DFT-HSE06 run on tetragonal AgLaSbF (P4/nmm) finished: cell volume per atom = 21.4 Å³/atom
OFR2 run on rhombohedral PbRb2Se2O8 (R-3m) finished: cell volume per atom = 16.1 Å³/atom